First-principles data

Formula & Space group & Theory & Remark & Result \\
\hline
Hf₂K₂O₅ & No. 12 & DFT-r2SCAN & - & weighted surface energy of the Wulff shape 0.61 J m-2; surface area fraction of the dominant form on the equilibrium crystal shape 34 %; flatness of the minimum-surface-energy crystal shape 1.66; elongation of the equilibrium crystal habit 1.13; degree of sphericity of the equilibrium crystal habit 0.87; E_f of a 5 nm nanoparticle -2.924 eV atom⁻¹ \\
Gd₂Zr₂O₇ (gadolinium zirconate) & No. 227 & DFT-r2SCAN & with most of the surface rearranged & weighted surface energy of the Wulff shape 1.23 J m-2; surface area fraction of the dominant form on the equilibrium crystal shape 100 %; flatness of the minimum-surface-energy crystal shape 1; elongation of the equilibrium crystal habit 1; degree of sphericity of the equilibrium crystal habit 0.93; E_f of a 5 nm nanoparticle -3.613 eV atom⁻¹ \\
Ba(O₂)₂ (barium superoxide) & No. 166 & r²SCAN+rVV10 & - & weighted surface energy of the Wulff shape 0.38 J m-2; surface area fraction of the dominant form on the equilibrium crystal shape 50 %; flatness of the minimum-surface-energy crystal shape 1.35; elongation of the equilibrium crystal habit 1; degree of sphericity of the equilibrium crystal habit 0.86; E_f of a 5 nm nanoparticle -1.259 eV atom⁻¹ \\
B₁₈CsN₆O₆Ti₁₈ & No. 189 & r²SCAN+rVV10 & - & weighted surface energy of the Wulff shape 0.98 J m-2; surface area fraction of the dominant form on the equilibrium crystal shape 75 %; flatness of the minimum-surface-energy crystal shape 5.95; elongation of the equilibrium crystal habit 1; degree of sphericity of the equilibrium crystal habit 0.57; E_f of a 5 nm nanoparticle -1.612 eV atom⁻¹ \\
KO2 & Immm & DFT-r2SCAN & - & weighted surface energy of the Wulff shape 0.17 J m-2; surface area fraction of the dominant form on the equilibrium crystal shape 64 %; flatness of the minimum-surface-energy crystal shape 1.05; elongation of the equilibrium crystal habit 1.1; E_f of a 5 nm nanoparticle -0.920 eV atom⁻¹ \\
C₁₂Ca₄Pd₃ & No. 164 & DFT-r2SCAN & - & weighted surface energy of the Wulff shape 0.76 J m-2; surface area fraction of the dominant form on the equilibrium crystal shape 61 %; elongation of the equilibrium crystal habit 1 \\
HfS₂SeSn & No. 62 & r²SCAN+rVV10 & - & weighted surface energy of the Wulff shape 0.33 J m-2; surface area fraction of the dominant form on the equilibrium crystal shape 42 %; flatness of the minimum-surface-energy crystal shape 1.22; elongation of the equilibrium crystal habit 2.5; degree of sphericity of the equilibrium crystal habit 0.80; E_f of a 5 nm nanoparticle -1.189 eV atom⁻¹ \\
NaSb₂Sn₂ & No. 166 & r²SCAN+rVV10 & with most of the surface rearranged & weighted surface energy of the Wulff shape 0.48 J m-2; surface area fraction of the dominant form on the equilibrium crystal shape 46 %; flatness of the minimum-surface-energy crystal shape 1.05; elongation of the equilibrium crystal habit 1; degree of sphericity of the equilibrium crystal habit 0.95; E_f of a 5 nm nanoparticle -0.084 eV atom⁻¹ \\